V2FeCo5N2 (#69) by GGA-PBEsol -> density of electronic states g(E) within roughly 0.4 eV on either side of the Fermi level 1.152 states/eV per atom, near-E_F spin polarization -23.54 %, largest single-site spin moment (m_max) 1.552 Bohr magnetons, enthalpy of mixing ΔH_mix from the P4/mmm end members VFe3N and VCo3N -8.284 meV per atom
Pb2Sn4S3Se3 (Pm), neutral S-on-Sn antisite (site 4 of 4), 24-atom cell by GGA-PBE -> average outward displacement of the defect's nearest neighbors 0.068 Å, largest displacement of a host atom 0.267 Å
ordered PbSe0.5S0.5 (#12) by GGA-PBEsol -> mean atomic volume 27.1 Å³/atom
TaRu (#166), (11-20) facet, 8.7 Å film by LDA (remark: doubtful: it includes the strain energy of another functional's geometry) -> surface energy per unit area 2.63 J m-2
Ba2LaTaO6 (#12), neutral native Ta interstitial, 30-atom cell, from the pure elements by SCAN (remark: doubtful: it includes the strain energy of another functional's geometry) -> ΔE_f 8.01 eV
In4AlP3As2 (#160) by GGA-PBE (remark: doubtful: it includes the strain energy of another functional's geometry) -> formation energy per atom -0.25 eV atom⁻¹
Li2NiIn (F-43m), neutral In-on-Li antisite (next to 4 In and 4 Li), 32-atom cell by GGA-PBEsol -> average outward displacement of the defect's nearest neighbors 0.114 Å, largest displacement of a host atom 0.135 Å
2H-Si0.5Ge0.5, (11-20) facet, 5.9 Å film, hydrogen-capped by GGA-PBEsol -> ionisation energy 5.07 eV
AlSb, (110) facet, 8.7 Å film by GGA-PBEsol -> surface energy per unit area 0.62 J m-2
In (#229), (001) facet, 7.6 Å film by GGA-PBE -> vacuum work function 3.87 eV [experiment: In (tetragonal, In type, I4/mmm): work function = 4.08 eV]
β-InSe, two-dimensional structure, 3 layers by PBE0@PBE -> ionisation energy 6.18 eV
LiCaMg2 (#123), (110) facet, 7.7 Å film by GGA-PBE -> surface energy per unit area 0.58 J m-2